First-principles data

Task: estimate the HSE result for TaAlW2Mo2 (I4/mmm).
Answer: DOS near EF (about ±0.4 eV) 0.699 states/eV per atom

Q: What does MVS give for Sn6S5 (C2/m) ([001] axis strained uniaxially by +1.6%)?
A: The DOS near EF (about ±0.4 eV) is 0.267 states/eV per atom.

Q: What does GGA-PBEsol give for Y3NiLiCuAl3 (P-62c)?
A: The DOS near EF (about ±0.4 eV) is 0.796 states/eV per atom.

Task: estimate the MS-B86bl result for Hf4CO (I4_1md).
Answer: DOS near EF (about ±0.4 eV) 0.416 states/eV per atom